crystal & space group & method & computed electronic band gap [eV] \\
\hline
ZrGe$_2$O$_6$ & Cm, #8 & DFT-LDA & 3.67 \\
Al$_2$MnS$_2$Se$_2$ & P1, #1 & r²SCAN & 2.44 \\